Calculated properties

compound & space group & system & method & remark & result \\
\hline
CsK$_{3}$Se$_{2}$ & #115 & - & PBEsol & - & mean electron effective mass 0.32 m_e \\
Au$_{2}$CdGeSSeTe$_{2}$ & #8 & - & r²SCAN & - & volume 27.5 Å³/atom \\
GeSi$_{11}$ & #25 & - & PET-OMAD-S (machine-learned potential) & without LO-TO splitting & highest zone-center phonon frequency 501 cm-1 \\
As$_{2}$AuTi$_{6}$ & #189 & - & PBEsol & - & density of states within about 0.2 eV of the Fermi level 0.703 states/eV per atom; shear modulus (Hill average) 74.03 GPa; Young's modulus (Hill average) 190.4 GPa; elastic constant C11 253.9 GPa; elastic constant C12 111.2 GPa; elastic constant C13 104.0 GPa \\
Zn5CdS2Se4 & P1 & - & optB88-vdW & - & hole mass (harmonic mean over directions) 0.252 m_e \\
AsNaS$_{2}$ & #15 & - & PET-OMat-S (machine-learned potential) & - & bulk modulus 22 GPa \\
CdO$_{8}$Sc$_{4}$Zn & #216 & - & PBEsol & - & static dielectric constant 16.9 \\
H$_{4}$La$_{4}$S$_{2}$SeTe & #12 & - & PET-OMAD-S (machine-learned potential) & - & formation energy -1.41 eV/atom \\
Al$_{2}$As$_{5}$BGa$_{2}$ & #160 & - & LDA & doubtful: it includes the strain energy of another functional's geometry & formation energy -0.18 eV/atom \\
GeHf$_{2}$N$_{4}$ & #164 & - & SevenNet-0 (machine-learned potential) & - & lowest optical phonon at the zone centre (negative if imaginary) 50.36 cm⁻¹ \\
Al$_{2}$KRbS$_{4}$ & #6 & - & HSE06 & - & calculated smallest direct gap 4.427 eV \\
BeCdO$_{2}$ & #122 & +1% strain applied along the [100] axis & PBEsol & - & volume 10.4 Å³/atom \\